Q: What does HSE06 with r2SCAN's spin-orbit shift give for ScOBr on WS2?
A: The calculated Eg(WS2) is 2.04 eV and the calculated Eg(ScOBr) is 4.83 eV.

Task: estimate the HSE06 with r2SCAN's spin-orbit shift result for MgAl2Se4 on InSe.
Answer: calculated Eg(InSe) 2.39 eV and calculated Eg(MgAl2Se4) 2.10 eV

Task: estimate the HSE06 with r2SCAN's spin-orbit shift result for 1L-PtSeS/1L-MoSe2.
Answer: calculated Eg(MoSe2) 1.79 eV and calculated Eg(PtSeS) 2.11 eV

Q: What does HSE06 with r2SCAN's spin-orbit shift give for HfS2 on SbI3?
A: The calculated Eg(SbI3) is 2.42 eV and the calculated Eg(HfS2) is 2.01 eV.

Q: What does HSE06 with r2SCAN's spin-orbit shift give for 1L-Bi2Se3/1L-HfSeS?
A: The calculated Eg(HfSeS) is 1.41 eV and the calculated Eg(Bi2Se3) is 0.915 eV.

Task: estimate the HSE06 with r2SCAN's spin-orbit shift result for 1L-BN/1L-PtSe2.
Answer: calculated Eg(PtSe2) 1.74 eV and calculated Eg(BN) 5.65 eV

Task: estimate the HSE06 with r2SCAN's spin-orbit shift result for MoTe2 on HfNCl.
Answer: calculated Eg(HfNCl) 3.37 eV and calculated Eg(MoTe2) 1.37 eV

Q: What does HSE06 with r2SCAN's spin-orbit shift give for SnS2 on MoS2?
A: The calculated Eg(MoS2) is 2.07 eV and the calculated Eg(SnS2) is 2.46 eV.